CrB-type YSi (Cmcm) | DFT (r2SCAN) | relative change in cell parameter a (%) for a relative volume change of 1%: 0.32 | Δb/b (%) per 1% ΔV/V: 0.35 | percent change in lattice parameter c per 1% change in volume: 0.33
NbS2 (R-3m) | r²SCAN+rVV10 | relative change in cell parameter a (%) for a relative volume change of 1%: 0.15 | percent change in lattice parameter c per 1% change in volume: 0.70
PtNiF6 (R-3, rhombohedral) | r²SCAN+U | relative change in cell parameter a (%) for a relative volume change of 1%: 0.48 | percent change in lattice parameter c per 1% change in volume: 0.04
ordered Sr0.75Ca0.25CuO2 (Pmmm, orthorhombic) | DFT (r2SCAN) (remark: In frozen waves, with the same functional and other k-points, the mode nearest to the one at 484 cm⁻¹ lies at 505, so that frequency is doubtful) | relative change in cell parameter a (%) for a relative volume change of 1%: 0.54 | Δb/b (%) per 1% ΔV/V: 0.23 | percent change in lattice parameter c per 1% change in volume: 0.23
ordered Hf0.75Zr0.25O2 (I-42m, tetragonal) | DFT (r2SCAN) | relative change in cell parameter a (%) for a relative volume change of 1%: 0.24 | percent change in lattice parameter c per 1% change in volume: 0.52
AlTa3C2 (P63/mmc, hexagonal) | DFT (r2SCAN) | relative change in cell parameter a (%) for a relative volume change of 1%: 0.31 | percent change in lattice parameter c per 1% change in volume: 0.38
GaFe4 (I4/m, tetragonal) | DFT (r2SCAN) | relative change in cell parameter a (%) for a relative volume change of 1%: 0.32 | percent change in lattice parameter c per 1% change in volume: 0.36
ZrBaN2 (P4/nmm, tetragonal) | DFT (r2SCAN) | relative change in cell parameter a (%) for a relative volume change of 1%: 0.24 | percent change in lattice parameter c per 1% change in volume: 0.51
Hf3Sc5N8 (R-3m, rhombohedral) | DFT (r2SCAN) | relative change in cell parameter a (%) for a relative volume change of 1%: 0.33 | percent change in lattice parameter c per 1% change in volume: 0.33
VLaGe3 (P63/mmc, hexagonal) | DFT (r2SCAN) | relative change in cell parameter a (%) for a relative volume change of 1%: 0.27 | percent change in lattice parameter c per 1% change in volume: 0.46
Ti6C5 (C2/m, monoclinic) | DFT (r2SCAN) | relative change in cell parameter a (%) for a relative volume change of 1%: 0.35 | Δb/b (%) per 1% ΔV/V: 0.34 | percent change in lattice parameter c per 1% change in volume: 0.32
Ga4HgAs4Se (R3m, rhombohedral) | r²SCAN+rVV10 | relative change in cell parameter a (%) for a relative volume change of 1%: 0.36 | percent change in lattice parameter c per 1% change in volume: 0.28
NiMg5O6 (C2/m, monoclinic) | r²SCAN+U | relative change in cell parameter a (%) for a relative volume change of 1%: 0.33 | Δb/b (%) per 1% ΔV/V: 0.34 | percent change in lattice parameter c per 1% change in volume: 0.33
antimony pentoxide (Sb2O5) (C2/c, monoclinic) | DFT (r2SCAN) | relative change in cell parameter a (%) for a relative volume change of 1%: 0.29 | Δb/b (%) per 1% ΔV/V: 0.40 | percent change in lattice parameter c per 1% change in volume: 0.26
triclinic potassium gadolinium molybdate | DFT (r2SCAN) | relative change in cell parameter a (%) for a relative volume change of 1%: 0.27 | Δb/b (%) per 1% ΔV/V: 0.27 | percent change in lattice parameter c per 1% change in volume: 0.44
Fe5O7 (Cm, monoclinic) | r²SCAN+U | relative change in cell parameter a (%) for a relative volume change of 1%: 0.30 | Δb/b (%) per 1% ΔV/V: 0.30 | percent change in lattice parameter c per 1% change in volume: 0.41
NiZr2P (P21/m, monoclinic) | DFT (r2SCAN) | relative change in cell parameter a (%) for a relative volume change of 1%: 0.31 | Δb/b (%) per 1% ΔV/V: 0.31 | percent change in lattice parameter c per 1% change in volume: 0.36
Ru3Mo (P-6m2, hexagonal) | DFT (r2SCAN) | relative change in cell parameter a (%) for a relative volume change of 1%: 0.35 | percent change in lattice parameter c per 1% change in volume: 0.30
ordered Ga0.5Al0.5Sb (R3m, rhombohedral) | r²SCAN+rVV10 | relative change in cell parameter a (%) for a relative volume change of 1%: 0.34 | percent change in lattice parameter c per 1% change in volume: 0.33
Rb2CuTaSe4 (Fddd) | r²SCAN+rVV10 | relative change in cell parameter a (%) for a relative volume change of 1%: 0.10 | Δb/b (%) per 1% ΔV/V: 0.49 | percent change in lattice parameter c per 1% change in volume: 0.41
VHfP (Pnma, orthorhombic) | DFT (r2SCAN) | relative change in cell parameter a (%) for a relative volume change of 1%: 0.31 | Δb/b (%) per 1% ΔV/V: 0.35 | percent change in lattice parameter c per 1% change in volume: 0.35
RuSc3C4 (Immm, orthorhombic) | DFT (r2SCAN) | relative change in cell parameter a (%) for a relative volume change of 1%: 0.52 | Δb/b (%) per 1% ΔV/V: 0.17 | percent change in lattice parameter c per 1% change in volume: 0.31
ErSeI (Pmmn, orthorhombic) | r²SCAN+rVV10 | relative change in cell parameter a (%) for a relative volume change of 1%: 0.10 | Δb/b (%) per 1% ΔV/V: 0.02 | percent change in lattice parameter c per 1% change in volume: 0.88
cobalt titanate (CoTiO3) (R-3, rhombohedral) | r²SCAN+U | relative change in cell parameter a (%) for a relative volume change of 1%: 0.26 | percent change in lattice parameter c per 1% change in volume: 0.47
Ni2BaSi2 (Cmcm, orthorhombic) | DFT (r2SCAN) | relative change in cell parameter a (%) for a relative volume change of 1%: 0.25 | Δb/b (%) per 1% ΔV/V: 0.19 | percent change in lattice parameter c per 1% change in volume: 0.56
Ba4OBr6 (P63mc) | r²SCAN+rVV10 | relative change in cell parameter a (%) for a relative volume change of 1%: 0.26 | percent change in lattice parameter c per 1% change in volume: 0.49
AlB2-type MnB2 (P6/mmm) | DFT (r2SCAN) | relative change in cell parameter a (%) for a relative volume change of 1%: 0.24 | percent change in lattice parameter c per 1% change in volume: 0.52
YCuAl (P-62m) | DFT (r2SCAN) | relative change in cell parameter a (%) for a relative volume change of 1%: 0.34 | percent change in lattice parameter c per 1% change in volume: 0.32
CuSO4·H2O (P-1) | DFT (r2SCAN) | relative change in cell parameter a (%) for a relative volume change of 1%: 0.10 | Δb/b (%) per 1% ΔV/V: 0.37 | percent change in lattice parameter c per 1% change in volume: 0.42
MnBiSbO6 (P-31c, trigonal) | r²SCAN+U | relative change in cell parameter a (%) for a relative volume change of 1%: 0.22 | percent change in lattice parameter c per 1% change in volume: 0.57
Ga6Tb (P4/nbm, tetragonal) | DFT (r2SCAN) | relative change in cell parameter a (%) for a relative volume change of 1%: 0.40 | percent change in lattice parameter c per 1% change in volume: 0.20
RhNd2Si3 (P6/mmm, hexagonal) | DFT (r2SCAN) | relative change in cell parameter a (%) for a relative volume change of 1%: 0.24 | percent change in lattice parameter c per 1% change in volume: 0.51